According to r2SCAN+U, orthorhombic CaMn2O4 (Cmcm) has a net magnetic moment μ of 0.0 Bohr magnetons per atom.
According to DFT (r2SCAN), orthorhombic VFe5Pt6 (Cmmm) has a plasma frequency ωp of 4.87 eV, a Fermi velocity vF (rms) of 4.94 ×10⁵ m/s, a ρ·λ of 12.0 ×10⁻¹⁶ Ω m², a lowest Drude plasma frequency of 4.52 eV, a highest plasma frequency ωp in any direction of 5.23 eV and a resistivity–mean free path product along the best axis of 9.80 ×10⁻¹⁶ Ω m².
According to r2SCAN+U, monoclinic ZnCrO(PO4) (C2/c) has a mh at 2° to [001] of 2.5 m_e, an effective mass of holes at 2° to the bc-plane normal of 39 m_e and a hole effective mass along the b axis of 41 m_e.
At the r2SCAN+U level, NiGa2TeO6 (C2/c) shows an electron effective mass mn* (density of states) of 4.1 m_e, an effective density of states in the conduction band at 300 K of 2.1e+20 per cm³, an E(next same-spin CB) − E(lowest CB) of 0.17 eV, a mh of 3.7 m_e, a hole density-of-states effective mass of 4.6 m_e and a valence-band effective DOS at 300 K of 2.5e+20 per cm³.